InGaZnO₄ (amorphous, quench rate = 270 K/ps), O atom (bonded to 1 In and 2 Ga; 3.40 Å from the defect) at an O vacancy holding one H (charge -1; as H on metal; the missing O was bonded to 1 In, 1 Ga and 2 Zn; nearest metals Ga at 1.9 Å, Zn at 2.1 Å, In at 2.3 Å, Ga at 2.4 Å and Zn at 2.5 Å) by LAK on r2SCAN geometries (remark: such values missed their lab check; a learned potential made the glass; metals trap two of the electrons, and in HSE06 such forms are almost never as stable as charge +1) -> electric quadrupole coupling constant C_Q of the O-17 nucleus 4.30 MHz